Crystal & Symmetry & System & Method & Result \\
\hline
Ir$_{4}$Ga$_{5}$Al$_{6}$ & R3 & - & r²SCAN & volume 15.5 Å³/atom \\
Ba2HfTiO6 & Fm-3m & - & r²SCAN & magnetic moment 0.00 μB/atom \\
Cu4O3 & I41/amd & temperature: 300 & r²SCAN+U & share of the heat-carrying phonons' scattering that is by four-phonon collisions at 300 K by the Boltzmann equation in r2SCAN+U 17.2 %; free path beyond which half of the heat is carried at 300 K by the Boltzmann equation in r2SCAN+U 42.0 nm; rise in the lattice thermal conductivity in r2SCAN+U at 300 K with one isotope of each element 3.1 % \\
Pb$_{2}$Sn$_{2}$O$_{7}$ & Fd$\bar{3}$m & - & r²SCAN+rVV10 & formation energy -1.51 eV/atom \\
RuTeSe & P2$_{1}$3 & - & HSE & formation energy -0.60 eV/atom \\
Na$_{5}$Ca$_{2}$LaN$_{2}$ & R$\bar{3}$m & spin-orbit: if heavy & r²SCAN & phonon-limited resistivity at 300 K along the best direction 4.53 μΩ cm; ratio of the highest to the lowest resistivity by direction 145.63; phonon-limited resistivity at 77 K by Ziman's formula in r2SCAN, with any correction for spin-orbit coupling 1.15 μΩ cm; rise of the phonon-limited resistivity with temperature at 300 K in r2SCAN, with any correction for spin-orbit coupling 0.362 % per K; Drude lifetime of the electrons at 300 K in r2SCAN, with any correction for spin-orbit coupling 41.8 fs; plasma energy in r2SCAN, with any correction for spin-orbit coupling 4.16 eV \\
Na$_{14}$Cu$_{7}$Ti$_{5}$Sn$_{2}$O$_{28}$ & P2/m & - & r²SCAN+U & density 4.55 g/cm³; energy above competing phases 36 meV/atom \\
CsHgScSe$_{3}$ & P2$_{1}$/m & - & HSEsol & electronic permittivity 5.92; lowest optical vibration at Γ 30 cm⁻¹; highest vibration at Γ, with the longitudinal shift 279 cm⁻¹ \\
Cr$_{4}$AlSiB$_{4}$ & P2/m & - & r²SCAN & largest atomic moment 0.44 μB; magnetisation 0.01 T; size of the spin polarisation at Fermi level 6 % \\
Ag2ZnIn2S5 & Cm & - & r²SCAN & magnetic moment 0.00 μB/atom \\
LuAg3Te3 & R-3 & - & r²SCAN+rVV10 & formation energy -0.58 eV/atom \\
Ca$_{5}$Ga$_{6}$O$_{14}$ & Cmc2$_{1}$ & - & r²SCAN & shear modulus 41 GPa; Young's modulus 109 GPa \\
kesterite Ag$_{2}$FeSnS$_{4}$(100) slab & - & - & r²SCAN & ionization potential 5.83 eV \\
LiSr$_{2}$La$_{3}$Al$_{2}$Ta$_{2}$O$_{15}$ & R$\bar{3}$c & - & r²SCAN & formation energy -3.40 eV/atom \\
V$_{2}$CH & R$\bar{3}$m & - & r²SCAN & phonon-limited resistivity at 300 K along the best direction in r2SCAN 16.25 μΩ cm; ratio of the highest to the lowest resistivity by direction in r2SCAN 1.34; phonon-limited resistivity at 77 K by Ziman's formula in r2SCAN 1.21 μΩ cm; rise of the phonon-limited resistivity with temperature at 300 K in r2SCAN 0.462 % per K; Drude lifetime of the electrons at 300 K in r2SCAN 12.7 fs; plasma energy in r2SCAN 4.66 eV \\
La3Th4N7 & R3 & - & r²SCAN & magnetic moment 0.00 μB/atom \\
SrMg$_{2}$Ga$_{2}$N$_{4}$ & P4/m & - & r²SCAN & magnetic moment 0.00 μB/atom \\
K$_{4}$Cu$_{3}$Zn$_{4}$Ge$_{3}$As$_{13}$ & R3 & - & r²SCAN & bulk modulus 59 GPa \\
Ti$_{3}$AlB$_{8}$ & P6/mmm & - & r²SCAN & density 4.18 g/cm³; cohesive energy 6.42 eV/atom; states at Fermi level 0.171 per eV per atom \\
Ca$_{6}$Sn$_{2}$NCl & Fm$\bar{3}$m & - & HSE & calculated least direct gap 0.52 eV \\
NaLaRh$_{2}$O$_{6}$ & Pmn2$_{1}$ & - & r²SCAN & shear modulus 68 GPa; Young's modulus 181 GPa \\
Zr$_{2}$TaNb$_{6}$Pb & P4/mmm & - & r²SCAN & volume 19.5 Å³/atom \\
CoPt3O6 & P21/m & - & r²SCAN & density 10.58 g/cm³; energy above competing phases 127 meV/atom; cohesive energy 4.56 eV/atom; states at Fermi level 0.06 per eV per atom \\
Rb$_{3}$P$_{6}$N$_{11}$ & P4bm & - & GGA-PBEsol & density 4.08 g/cm³; energy above competing phases 304 meV/atom \\